crystal	space group	theory	result
RhPtZn2	No. 225	PBEsol + SOC	plasma frequency 5.8 eV; vF,rms 0.74 ×10⁶ m/s; N(EF) for both spins 0.31 per eV per atom; electron-phonon coupling strength 0.10; transport electron-phonon coupling constant 0.11; energy below which phonons contribute 50% of the transport coupling constant λtr 14 meV
Mg3PtAu2	No. 123	r2SCAN	a-axis plasma energy 8.0 eV; c-axis plasma frequency 7.1 eV
Nb10Si6C	No. 162	r2SCAN	a-axis plasma energy 3.4 eV; c-axis plasma frequency 3.5 eV
CaMg5Ga2	No. 71	r2SCAN	plasma frequency 4.7 eV; vF,rms 0.74 ×10⁶ m/s; electron–phonon coupling-weighted log-average phonon energy ħω_log 16 meV; coupling-weighted RMS phonon energy 20 meV; electron-phonon coupling constant λ times mean square phonon energy 120 meV²; phonon energy at which the cumulative electron-phonon coupling λ(ω) reaches half its total 17 meV